Li3Ba3BeB23 (space group P4mm) by r²SCAN -> magnetic moment 0.00 μB per atom
FeMn2N2 (space group #139) by r²SCAN -> largest atomic moment 3.38 μB, magnetisation 0.00 T, size of the spin polarisation at Fermi level 0.00 %, lead of parallel spins over the best other order -211 meV per magnetic atom
Ba6Hf3TaMoReO18 (space group Pm) by r²SCAN -> magnetic moment 0.00 μB per atom
TcOsBiO6 (space group #163) by r²SCAN -> largest atomic moment 1.60 μB, magnetisation 0.00 T, lead of parallel spins over the best other order -140 meV per magnetic atom
1T-titanium diselenide by the filling of voids (a learned potential's choice of filling) -> Mg atoms taken up per formula unit 1
CoBiGeO5 (space group #55) by r2SCAN+U+rVV10 -> volume 11.1 Å³ per atom
WSn2O7 (space group #14) by r2SCAN+rVV10 -> formation energy -2.07 eV per atom
Ru2VO6 (space group P21/c) by r2SCAN+U -> volume 10.3 Å³ per atom
Ni8HgO9 (space group #166) by r2SCAN+U -> bulk modulus 194 GPa
CaPd2O6Se (space group #62) by r²SCAN -> formation energy -1.10 eV per atom
AlGaCu2S4 (space group #121) by HSE -> calculated band gap 2.17 eV
Fe3K (space group #166) by r²SCAN -> largest atomic moment 2.96 μB, magnetisation 0.00 T, size of the spin polarisation at Fermi level 0.00 %, lead of parallel spins over the best other order -4 meV per magnetic atom
CrRb2S2 (space group #71) by r2SCAN+rVV10 -> density 3.55 g/cm³, energy above competing phases -15 meV/atom, cohesive energy 3.48 eV/atom
Ru2CoS6 (space group #61) by r2SCAN+rVV10 (remark: the magnetic order is undecided) -> magnetic moment 0.11 μB per atom
(101)-oriented WTeO6 surface (space group #74) by r²SCAN -> surface energy 0.77 J/m²
Ni2BO4 (space group #62) by r2SCAN+U -> largest atomic moment 1.67 μB, magnetisation 0.57 T, lead of parallel spins over the best other order 2 meV per magnetic atom
Cu3FeSc2Rh2O9 (space group P-6m2) by r2SCAN+U -> volume 12.0 Å³ per atom
Ga5Cu3P2Se6 (space group #217) by r2SCAN+rVV10 -> density 5.28 g/cm³, energy above competing phases 5 meV/atom, cohesive energy 3.72 eV/atom
Cr4Si3 (space group #3) by r²SCAN -> magnetic moment 0.08 μB per atom
Sn(OH)Br (space group P31) by r2SCAN+rVV10 -> density 3.83 g/cm³, energy above competing phases 51 meV/atom, cohesive energy 3.57 eV/atom
ZrCrY2O6 (space group #14) by r²SCAN -> lead of the best altermagnetic order over the best other -5.5 meV per magnetic atom
Re3C (space group #166) by r²SCAN -> shear modulus 163 GPa, Young's modulus 430 GPa
zirconium triselenide (space group #11) by r2SCAN+rVV10 -> density 5.66 g/cm³, energy above competing phases -62 meV/atom, cohesive energy 4.76 eV/atom
FeNb2 (space group #74), double counting: fixed, bands: pbesol, kelvin: 600 by PBEsol+DMFT at 600 K with a fixed double counting, paramagnetic -> paramagnet's gap by DMFT 0.0 eV, mass enhancement by DMFT 1.73, electronic heat capacity coefficient γ by DMFT, per formula unit 10.9 mJ/(mol K²), paramagnet's largest lasting local moment along one axis by DMFT 0.75 μB, largest instantaneous local moment along one axis by DMFT 1.93 μB